First-principles data

Compound; Space group; Method; Remark; Energy of formation [eV/atom]
Ag5Al; Cmmm; PET-MAD-S 1.6 (machine-learned potential); -; 0.00
FeCo3Sn4; Im-3m; r2SCAN; doubtful: it includes the strain energy of another functional's geometry; 0.32
intermetallic Ti8Mn2CoRh5; I4/mmm, No. 139; PBEsol; -; -0.64
TaPt2Se3Te3; Cm, No. 8; HSE06; doubtful: it includes the strain energy of another functional's geometry; -0.46
Pb3GeSe4; C2/m, No. 12; r2SCAN-L; doubtful: it includes the strain energy of another functional's geometry; -0.39
platinum silver palladium germanide (Pt8Ag3PdGe4); Cm, No. 8; HSE06; -; -0.32
SrTa4O11; P6322; r2SCAN+rVV10; -; -3.26
calcium silver oxide (CaAgO2); C2/m, No. 12; PBEsol; -; -1.66